CH₂CC(ads) → CHCC(ads) + H(ads) on Si-terminated CoSi₂(111) | r²SCAN+rVV10//rev-vdW-DF2 (remark: the same calculation in rev-vdW-DF2 missed its lab check) | activation barrier from the adsorbed reactant: 1.09 eV
gas-phase reaction InFCl2 → InCl2 + F | r²SCAN-D4//PBE0-D3(BJ) (remark: not checked against measurements) | bond dissociation enthalpy at 298 K: 431.3 kJ/mol